Simulation summary

aqueous etch step in which H₃PO₄ breaks the Si-O bond of the Hf-silicate cluster Si(OH)₃-OHf(OH)₃, 3 further explicit waters, etchant at 1 mol/L, associative path by ωB97M-V/C-PCM//B3LYP-D4 (remark: this method missed its lab check; includes the metal's uptake of water; the metal may hold too few waters; forms with a further bridge, which can be much lower, were left out) -> G(TS4) − G(separated reactants) for Si-O cleavage at 25 °C -12.7 kJ/mol
oxidation of the In–P bond in the InP cluster model In(OH)₂(H₂O)-PH₂ by H₂O₂ in aqueous solution, 2 further explicit waters, etchant at 1 mol/L, multistep oxidation by r2SCAN-D4/SMD//B3LYP-D4 (remark: this method missed its lab check; includes the metal's uptake of water; the metal may hold too few waters) -> ΔG(TS4) vs. separated reactants (In-O formation, 25 °C) -321.1 kJ/mol, Gibbs energy of the fourth intermediate relative to the separated reactants (with the bond whole and a new group other than water on the metal after the oxidant has split, 25 °C) -327.1 kJ/mol, relative Gibbs free energy of TS5 (2 H transfers, 25 °C, separated reactants = 0) -314.4 kJ/mol, Gibbs energy of the fifth intermediate relative to the separated reactants (with the bond whole and a new group other than water on the metal after the oxidant has split, 25 °C) -331.2 kJ/mol, Gibbs energy of the sixth transition state relative to the separated reactants (In-P breaks and H transfer, 25 °C) -278.2 kJ/mol, ΔG of the product complex vs. separated reactants (25 °C) -432.9 kJ/mol
the aqueous cleavage of the Si-N bond of Si(CH3)(NH2)2-NHSiH3 (a cluster model of SiCN) by F⁻ with NH4⁺, 3 further explicit waters, etchant at 1 mol/L, its parts already together, associative path by PBE0-D3(BJ)/SMD//B3LYP-D4 (remark: this method missed its lab check) -> G(TS4) − G(separated reactants) for Si-N cleavage at 25 °C 32.9 kJ/mol, ΔG of the product complex vs. separated reactants (25 °C) -28.0 kJ/mol
aqueous-phase scission of the vanadium–oxygen bond in VO(OH)₂-OVO(OH)₂ (a molecular model for V₂O₅) by H₂O₂ (whose oxygen–oxygen bond stays intact), 3 further explicit waters, etchant at 1 mol/L, a path on which the metal first binds the new group by PBE0-D3(BJ)/SMD//B3LYP-D4 (remark: this method missed its lab check; includes the metal's uptake of water; the metal may hold too few waters; forms with a further bridge, which can be much lower, were left out) -> G(TS4) − G(separated reactants) for V-O cleavage at 25 °C 35.7 kJ/mol, ΔG of the product complex vs. separated reactants (25 °C) 28.9 kJ/mol
the aqueous cleavage of the Ti-O bond of Ti(OH)3-OTi(OH)3 (a cluster model of TiO2) by H3PO4, 1 further explicit water, etchant at 1 mol/L, a path on which the metal first binds the new group by LC-ωPBE-D3(BJ)/SMD//B3LYP-D4 (remark: this method missed its lab check; in ωB97M-V/SMD it lies below a neighboring minimum, so is no barrier from that side; includes the metal's uptake of water; the metal may hold too few waters; forms with a further bridge, which can be much lower, were left out) -> G(TS4) − G(separated reactants) for Ti-O cleavage at 25 °C 3.0 kJ/mol
cleavage of the Zr–O bond by aqueous HF₂⁻ in the Zr(OH)₃-OZr(OH)₃ cluster model of ZrO₂, 1 further explicit water, etchant at 1 mol/L, a path on which the metal first binds the new group by ωB97M-V/C-PCM//B3LYP-D4 (remark: this method missed its lab check; in ωB97M-V/SMD it lies below a neighboring minimum, so is no barrier from that side; includes the metal's uptake of water; the metal may hold too few waters; with so few waters the separated reactants lie too high, so the etchant seems too reactive; forms with a further bridge, which can be much lower, were left out) -> G(TS4) − G(separated reactants) for Zr-O cleavage at 25 °C -100.2 kJ/mol
reaction SiF₃-OSn(OH)₃ + HF₂⁻ (aqueous Si–O cleavage, Sn silicate cluster model), 3 further explicit waters, etchant at 1 mol/L, associative path by ωB97M-V/SMD//B3LYP-D4 (remark: this method missed its lab check; in ωB97M-V/SMD it lies below a neighboring minimum, so is no barrier from that side; includes the metal's uptake of water; the metal may hold too few waters; forms with a further bridge, which can be much lower, were left out) -> G(TS4) − G(separated reactants) at 25 °C (TS4 involving 2 H transfers) -72.4 kJ/mol
the aqueous cleavage of the Zr-O bond of Zr(OH)2F-OZr(OH)3 (a cluster model of ZrO2) by H2O2 (keeping its O-O bond), 3 further explicit waters, etchant at 1 mol/L, a path on which the metal first binds the new group by LC-ωPBE-D3(BJ)/SMD//B3LYP-D4 (remark: this method missed its lab check; includes the metal's uptake of water; the metal may hold too few waters; forms with a further bridge, which can be much lower, were left out) -> G(TS4) − G(separated reactants) at 25 °C (TS4 involving 2 H transfers) -56.7 kJ/mol, Gibbs energy of the fourth intermediate relative to the separated reactants, with the bond whole and a new group other than water on the metal, 25 °C -107.9 kJ/mol, G_rel of the 5th TS (Zr-O bond scission, T = 25 °C, referenced to separated reactants) -52.1 kJ/mol, ΔG of the product complex vs. separated reactants (25 °C) -75.8 kJ/mol
aqueous-phase reaction of OH⁻ with Si(OH)₃-SiF₃ (Si cluster model) that breaks the Si-Si bond, 3 further explicit waters, etchant at 1 mol/L, associative path by r2SCAN-D4/SMD//B3LYP-D4 (remark: this method missed its lab check) -> Gibbs energy of the fourth transition state relative to the separated reactants (Si-O forms and 2 H transfers, 25 °C) -8.5 kJ/mol, ΔG of the product complex vs. separated reactants (25 °C) -125.0 kJ/mol
the aqueous cleavage of the Ge-N bond of GeF3-NH2 (a cluster model of the oxidised surface of a nitride of Ge) by acid hydrolysis with H3O⁺, 3 further explicit waters, etchant at 1 mol/L, associative path by r2SCAN-D4/SMD//B3LYP-D4 (remark: this method missed its lab check) -> Gibbs energy of the fourth transition state relative to the separated reactants, Ge-N breaks and 2 H transfers, 25 °C 23.1 kJ/mol, ΔG of the product complex vs. separated reactants (25 °C) -73.4 kJ/mol
aqueous cleavage of the Si-O bond of Si(OSi(OH)3)F2-OSi(OH)3 (a cluster model of SiO2) by water (helped by H3PO4), 3 further explicit waters, etchant at 1 mol/L, associative path by LC-ωPBE-D3(BJ)/SMD//B3LYP-D4 (remark: this method missed its lab check) -> G(TS4) − G(separated reactants) for Si-O cleavage at 25 °C 39.7 kJ/mol, ΔG of the product complex vs. separated reactants (25 °C) 19.5 kJ/mol
aqueous-phase reaction SiF₃-OSi(OH)₃ + H2O (+ CH3COOH) breaking the Si-O bond (cluster model of SiO₂), 3 further explicit waters, etchant at 1 mol/L, associative path by r2SCAN-D4/SMD//B3LYP-D4 (remark: this method missed its lab check) -> G(TS4) − G(separated reactants) for Si-O cleavage at 25 °C 29.0 kJ/mol, ΔG of the product complex vs. separated reactants (25 °C) 16.2 kJ/mol
the aqueous cleavage of the Si-O bond of Si(OH)3-OSi(CH3)3 (a cluster model of a silylated oxide or low-k film) by H3PO4, 3 further explicit waters, etchant at 1 mol/L, associative path by PBE0-D3(BJ)/SMD//B3LYP-D4 (remark: this method missed its lab check) -> ΔG(TS4) vs. separated reactants (H transfer, 25 °C) 71.0 kJ/mol, Gibbs free energy of the fourth intermediate (adduct) relative to the separated reactants at 25 °C 73.3 kJ/mol, ΔG of the product complex vs. separated reactants (25 °C) 19.2 kJ/mol
the aqueous cleavage of the Si-O bond of SiF3-OHf(OH)3 (a cluster model of a silicate of Hf) by water, 3 further explicit waters, in pure water, associative path by r2SCAN-D4/SMD//B3LYP-D4 (remark: this method missed its lab check; in ωB97M-V/SMD it lies below a neighboring minimum, so is no barrier from that side; includes the metal's uptake of water; the metal may hold too few waters; forms with a further bridge, which can be much lower, were left out) -> ΔG(TS4) vs. separated reactants (H transfer, 25 °C) -33.8 kJ/mol
HfF₃-OSi(OH)₃ + HF₂⁻ reaction in water (Hf–O bond breaking, Hf silicate cluster model), 3 further explicit waters, etchant at 1 mol/L, a path on which the metal first binds the new group by ωB97M-V/C-PCM//B3LYP-D4 (remark: this method missed its lab check; includes the metal's uptake of water; the metal may hold too few waters; forms with a further bridge, which can be much lower, were left out) -> G(TS4) − G(separated reactants) for Hf-O cleavage at 25 °C -154.3 kJ/mol
aqueous HF cleaving the Si-Si bond of SiH₂(NH₂)-SiH₃ (silicon-rich nitride, cluster model), 3 further explicit waters, etchant at 1 mol/L, associative path by ωB97M-V/C-PCM//B3LYP-D4 (remark: this method missed its lab check; in ωB97M-V/SMD it lies below a neighboring minimum, so is no barrier from that side) -> G(TS4) − G(separated reactants) at 25 °C (TS4 involving 2 H transfers) 22.4 kJ/mol